Calculated properties

compound, space group, system, functional, remark, result
HfTiTaPd, "P4mm, No. 99", -, PBEsol+DMFT, -, maximum dynamically screened moment of a d shell in the paramagnetic state 0.142 μ_B; maximum equal-time d-shell moment 1.635 μ_B; quasiparticle mass renormalisation 1.075
TaRhAuMn, "I-4m2, No. 119", on the lattice of TaRhNiMn, PBEsol+DMFT, -, maximum dynamically screened moment of a d shell in the paramagnetic state 2.313 μ_B; maximum equal-time d-shell moment 2.813 μ_B
Ti2BiSb3, "Fmm2, No. 42", -, PBEsol+DMFT, -, maximum dynamically screened moment of a d shell in the paramagnetic state 0.099 μ_B; maximum equal-time d-shell moment 1.652 μ_B; quasiparticle mass renormalisation 1.146
WVTe4, "Amm2, No. 38", -, PBEsol+DMFT, -, maximum dynamically screened moment of a d shell in the paramagnetic state 0.784 μ_B; maximum equal-time d-shell moment 2.011 μ_B; quasiparticle mass renormalisation 1.752
Mn2CoGa, F-43m, +0.8% biaxial strain in the (111) plane, PBEsol+DMFT, -, maximum dynamically screened moment of a d shell in the paramagnetic state 3.298 μ_B; maximum equal-time d-shell moment 3.518 μ_B
Ta2Fe2MoNi, C2/m, -, PBEsol+DMFT, -, maximum dynamically screened moment of a d shell in the paramagnetic state 0.541 μ_B; maximum equal-time d-shell moment 1.881 μ_B; quasiparticle mass renormalisation 1.463
BaMnGe, "P4/nmm, No. 129", -3% biaxial strain in the (100) plane, PBEsol+DMFT, -, maximum dynamically screened moment of a d shell in the paramagnetic state 3.487 μ_B; maximum equal-time d-shell moment 3.645 μ_B
Mn2CoAl, "F-43m, No. 216", +0.5% uniaxial strain along [001], PBEsol+DMFT, -, maximum dynamically screened moment of a d shell in the paramagnetic state 3.148 μ_B; maximum equal-time d-shell moment 3.408 μ_B
YCoP2, I-4m2, -, PBEsol+DMFT, -, maximum dynamically screened moment of a d shell in the paramagnetic state 0.216 μ_B; maximum equal-time d-shell moment 1.363 μ_B; quasiparticle mass renormalisation 1.264
Hf2TiN, "Immm, No. 71", -, PBEsol+DMFT, -, maximum dynamically screened moment of a d shell in the paramagnetic state 0.115 μ_B; maximum equal-time d-shell moment 1.548 μ_B; quasiparticle mass renormalisation 1.098
Mo4S5Se3, "P3m1, No. 156", -, PBEsol+DMFT, -, maximum dynamically screened moment of a d shell in the paramagnetic state 0.077 μ_B; maximum equal-time d-shell moment 1.759 μ_B
RuIn2, "Fddd, No. 70", at 3 GPa, PBEsol+DMFT, -, maximum dynamically screened moment of a d shell in the paramagnetic state 0.047 μ_B; maximum equal-time d-shell moment 1.471 μ_B; quasiparticle mass renormalisation 1.175
Ir2CoNi, "C2/m, No. 12", "+1.5% uniaxial strain along [100], other dimensions held", PBEsol+DMFT, -, maximum dynamically screened moment of a d shell in the paramagnetic state 0.866 μ_B; maximum equal-time d-shell moment 1.658 μ_B; quasiparticle mass renormalisation 1.785
Ag2RuBr6, "Fm-3m, No. 225", -, PBEsol+DMFT, not the ground state, maximum dynamically screened moment of a d shell in the paramagnetic state 1.578 μ_B; maximum equal-time d-shell moment 2.043 μ_B
RbVF3, Pm-3m, -, PBEsol+DMFT, -, maximum dynamically screened moment of a d shell in the paramagnetic state 2.983 μ_B; maximum equal-time d-shell moment 3.013 μ_B
W3Fe, R-3m, -, PBEsol+DMFT, -, maximum dynamically screened moment of a d shell in the paramagnetic state 1.618 μ_B; maximum equal-time d-shell moment 2.236 μ_B